{"compound": "Si-I", "system": "sulfur substitutional adjacent to a hydrogen interstitial, charge +1", "method": "DFT-r2SCAN", "remark": "such values missed their lab check; one k-point can split like atoms by about 0.3 eV; the frozen core may make Si's shifts 10 to 20% too large", "initial-state Si 2p core-level binding energy shift relative to the pristine crystal for an atom 5.9 Å from the defect center [eV]": 0.32}